Mo substituting for V in A15 V3Pd in Pm-3n (4.17% Mo) was studied in DFT-r2SCAN, where its unit-cell edge length a equals 4.790 Å, its average distance from the dopant site to its 14 nearest neighbors equals 2.799 Å and its relative variation of the volume per atom equals 0.582 %.
Within DFT-r2SCAN, the magnesium nickel oxide MgNi2O4 in C2/m is found to have a unit-cell edge length a of 10.01 Å, a unit-cell parameter b of 5.806 Å and a unit cell dimension c of 5.823 Å.
Within DFT-r2SCAN, the indium gallium aluminum antimonide InGa4AlSb6 in P2 is found to have a unit-cell edge length a of 6.209 Å, a unit-cell parameter b of 6.207 Å and a unit cell dimension c of 9.823 Å.
Sn substituting for Cr in CrCo2Ni9 in P4/mmm (1 in 4) was studied in DFT-PBEsol, where its unit-cell edge length a equals 3.487 Å, its unit cell dimension c equals 10.50 Å, its average distance from the dopant site to its 12 nearest neighbors equals 2.555 Å and its relative variation of the volume per atom equals 1.532 %.
Within DFT-r2SCAN, Ti-site Sc in Ti-Mo-Co compound Ti2MoCo in Fm-3m (1 in every 16 substituted) is found to have a unit-cell edge length a of 6.113 Å, an average distance from the dopant site to its 8 nearest neighbors of 2.697 Å and a relative variation of the volume per atom of 0.933 %.
Zr3IrRhNiAl3 in P3 was studied in DFT-r2SCAN, where its unit-cell edge length a equals 7.052 Å and its unit cell dimension c equals 3.506 Å.
Within DFT-r2SCAN, P-site As in GaAl2PSb2 in Cm (1 in every 6 substituted) is found to have a unit-cell edge length a of 13.92 Å, a unit-cell parameter b of 4.196 Å, a unit cell dimension c of 5.932 Å, an average distance from the dopant site to its 4 nearest neighbors of 2.482 Å and a relative variation of the volume per atom of 0.629 %.
Within rev-vdW-DF2, the tin platinum sulfide SnPtS4 in P3m1 is found to have a unit-cell edge length a of 3.621 Å and a unit cell dimension c of 11.15 Å.